Q: What does r2SCAN give for a Zn atom (neighbours O at 1.89, 1.91 and 2.20 Å; H at 1.65 Å; nearest metal Ga at 2.96 Å; 1.65 Å from the defect) at an O vacancy holding one H (charge +1; as H on metal; the missing O was bonded to 1 In, 1 Ga and 2 Zn; nearest metals Zn at 1.7 Å, Zn at 1.9 Å, Ga at 2.2 Å, In at 2.5 Å and Zn at 3.1 Å) in low-density amorphous InGaZnO4 (4.75 g/cm³) (remark: not checked against measurements; a learned potential made the glass; without the cell's charged background, about 0.2 eV higher per unit of positive charge; with the core hole its sign may differ)?
A: The Zn 1s BE shift (initial state only) vs. mean Zn BE of the defect-free film is 0.78 eV and the Zn 1s binding energy shift in the initial-state approximation, relative to the same atom without the defect is 0.51 eV.